Calculated properties

U2Ni2Sn (space group P4/mbm), (100) surface, 10.0 Å film
functional: BEEF-vdW
DOS within ~0.2 eV of E_F: 1.753 states/eV per atom
spin polarization P close to the Fermi level: 44.85 %
maximum atom-resolved spin moment: 1.772 Bohr magnetons